DFT results

Calculations on PSb (space group R3m, no. 160) with DFT (r2SCAN) yield an atomic volume of 23.6 Å3/atom.
With PET-OMat-S (machine-learned potential), we obtain for AlBe2GaIr4 (space group R-3m, no. 166) ((0001) plane strained biaxially by -0.8%) an atomic volume of 12.5 Å3/atom.